First-principles data

Compound & Case & Functional & Remark & Segregation energy from the film's middle (negative if favorable) [eV per Ti] \\
\hline
a free-standing (100) film of 6 cation layers cut from polar orthorhombic (Pca21) ZrO2 & polar axis c, 1×2 cell, bare, doped with 1 Ti for Zr per 51 Å² cell, dopants in the outermost cation layer & PBEsol on r2SCAN+rVV10 geometries & the same calculation in r2SCAN+rVV10 missed its lab check; includes the doped film's leaving its phase with the dopants in the middle & -0.330 \\